Calculated properties

Calculations on the reaction O-H* + Ru(EtCp)2 → O-Ru(EtCp)* + EtCpH (Ru(EtCp)2 = bis(ethylcyclopentadienyl)ruthenium) on OH-covered m-HfO₂(1̄11) (terminal hydroxyls: 2.3 nm⁻², bridging hydroxyls: 2.3 nm⁻²) (slab cell with a surface area of 1.31 nm²) with r2SCAN+rVV10 yield a length of the Ru-O bond created by the reaction, measured in the product of 1.86 Å.

With r2SCAN+rVV10, we obtain for the reaction Ru(tmm)(CO)3 → Ru(tmm)(CO)2* + CO (Ru(tmm)(CO)3 = tricarbonyl(trimethylenemethane)ruthenium) on (101)-oriented α-cristobalite SiO₂ capped with 4.9 OCH₃ per nm² of surface (slab cell with a surface area of 1.63 nm²) a length of the Ru-O bond created by the reaction, measured in the product of 2.32 Å.

With r2SCAN+rVV10, we obtain for the reaction O-H* + Ru(EtCp)2 → O-Ru(EtCp)* + EtCpH (Ru(EtCp)2 = bis(ethylcyclopentadienyl)ruthenium) on (0001) facet of wurtzite-type ZnO bearing 5.6 bridging hydroxyl (OH) groups per square nanometer (slab cell with a surface area of 1.08 nm²) (remark: the polar slab has an unscreened field) a length of the Ru-O bond created by the reaction, measured in the product of 1.96 Å.